Computed values

When NaScRhAs (F-43m) is calculated with r2SCAN+rVV10, the magnetization M is 0.0 μB/atom.
When HfMnB4 (Pbam) is calculated with r2SCAN, the magnetization M is 0.0 μB/atom.
When USbS (P4/nmm) is calculated with PBE, the magnetization M is 0.9 μB/atom.
We ran r2SCAN on BaPd2H (Fd-3m) and found that its magnetization M is 0.0 μB/atom.
We ran PBE on MgVO2 (R-3m) and found that its magnetization M is 0.8 μB/atom.
We ran r2SCAN on Ba2CdAlSi2 (Pmm2) and found that its magnetization M is 0.0 μB/atom.
When YIrSb (Pnma) is calculated with r2SCAN, the magnetization M is 0.0 μB/atom.
We ran r2SCAN on CsCuZn2Se3 (P2221) and found that its magnetization M is 0.0 μB/atom.